We ran r²SCAN on LaAg2PuO2Te2 in P4mm and found that its net moment is 0.00 μB/atom. When tetragonal VMn$_{2}$Ge in P4/mmm is calculated with r²SCAN, the net moment is 1.20 μB/atom.